When a layer of atomic O on the Mo/Si-terminated tetragonal MoSi2(110) surface (5.6 O atoms per nm²) is calculated with r2SCAN+rVV10 on rescaled rev-vdW-DF2 geometries (remark: the same calculation in rev-vdW-DF2 missed its lab check on pure metals), the E_ads per O atom vs. gas-phase H₂O − H₂, negative when exothermic is -0.96 eV.